r2SCAN predicts that LaRh2GaP (space group P4/nmm) has a modulus of rigidity (G) of 48.4 GPa, a Young's modulus E of 131 GPa, a ν of 0.35, a mass per unit volume of 8.40 g/cm3, a bulk modulus B of 148 GPa and a universal anisotropy of 0.48.